compound & symmetry & system & method & mean phonon Γ/ω (HSE06, 300 K) [%] \\
\hline
monoclinic Li$_4$PbMnO$_6$ & #15 & temperature: 300 & Boltzmann equation in the hybrid HSE06 & 8.5 \\
cubic Mg$_3$NiO$_4$ & #221 & - & Boltzmann equation in the hybrid HSE06 & 0.9 \\